C2H2/Rh(100) by rev-vdW-DF2 (remark: this method missed its lab check on binding energies) → free energy of adsorption with harmonic vibrational contributions at 200 °C and 10 Pa -2.11 eV, free energy of adsorption with harmonic vibrational contributions at 300 °C and 10 Pa -1.85 eV, free energy of adsorption with harmonic vibrational contributions at 400 °C and 10 Pa -1.60 eV
CH2CCHCCH surface species on a NiAl(100) slab with aluminum termination by rev-vdW-DF2 (remark: this method missed its lab check on binding energies) → free energy of adsorption with harmonic vibrational contributions at 200 °C and 10 Pa -3.01 eV, free energy of adsorption with harmonic vibrational contributions at 300 °C and 10 Pa -2.68 eV, free energy of adsorption with harmonic vibrational contributions at 400 °C and 10 Pa -2.36 eV
Al(CH3CH(CH2)CH3)2Br adsorbed on Al-terminated D0₂₃-ZrAl3(110) by optB88-vdW//rev-vdW-DF2 (remark: the same calculation in rev-vdW-DF2 missed its lab check on binding energies; some starts fell apart, so it may be short-lived) → free energy of adsorption with harmonic vibrational contributions at 200 °C and 10 Pa -0.27 eV, free energy of adsorption with harmonic vibrational contributions at 300 °C and 10 Pa 0.03 eV, free energy of adsorption with harmonic vibrational contributions at 400 °C and 10 Pa 0.33 eV
CF2O adsorbed on Pt(111) by r²SCAN+rVV10//rev-vdW-DF2 (remark: the same calculation in rev-vdW-DF2 missed its lab check on binding energies) → free energy of adsorption with harmonic vibrational contributions at 200 °C and 10 Pa 0.76 eV, free energy of adsorption with harmonic vibrational contributions at 300 °C and 10 Pa 0.97 eV, free energy of adsorption with harmonic vibrational contributions at 400 °C and 10 Pa 1.17 eV
Ru(dmbd)(CO)3 adsorbed on Ru(10-15), dmbd: 2,3-dimethylbutadiene by rev-vdW-DF2 (remark: this method missed its lab check on binding energies) → free energy of adsorption with harmonic vibrational contributions at 200 °C and 10 Pa -3.36 eV, free energy of adsorption with harmonic vibrational contributions at 300 °C and 10 Pa -3.03 eV, free energy of adsorption with harmonic vibrational contributions at 400 °C and 10 Pa -2.71 eV
SiH3N(CH3)2 adsorbed on Sc/Si-terminated ScSi(010) (axes c < a < b) by optB88-vdW//rev-vdW-DF2 (remark: the same calculation in rev-vdW-DF2 missed its lab check on binding energies; some starts fell apart, so it may be short-lived) → free energy of adsorption with harmonic vibrational contributions at 200 °C and 10 Pa -0.33 eV, free energy of adsorption with harmonic vibrational contributions at 300 °C and 10 Pa -0.03 eV, free energy of adsorption with harmonic vibrational contributions at 400 °C and 10 Pa 0.26 eV
SiBr2 adsorbate on a Mo/Si-terminated (110) slab of tetragonal MoSi2 by rev-vdW-DF2 (remark: this method missed its lab check on binding energies; some starts fell apart, so it may be short-lived) → free energy of adsorption with harmonic vibrational contributions at 200 °C and 10 Pa -1.73 eV, free energy of adsorption with harmonic vibrational contributions at 300 °C and 10 Pa -1.46 eV, free energy of adsorption with harmonic vibrational contributions at 400 °C and 10 Pa -1.20 eV
CpH adsorbed on Al/Cu-terminated θ-CuAl2(101) by rev-vdW-DF2 (remark: this method missed its lab check on binding energies) → free energy of adsorption with harmonic vibrational contributions at 200 °C and 10 Pa 0.68 eV, free energy of adsorption with harmonic vibrational contributions at 300 °C and 10 Pa 0.95 eV, free energy of adsorption with harmonic vibrational contributions at 400 °C and 10 Pa 1.23 eV